At the r2SCAN+rVV10 level, a single SnTe sheet adopting the SnS crystal structure (biaxial strain ε = -4%, relaxation started from a polar configuration) (remark: not checked against measurements; it has no polar well) shows a minimum Sn–Te distance for 5-fold coordinated Sn of 2.92 angstrom and a max. Sn-Te distance (Sn CN = 5) of 3.10 angstrom.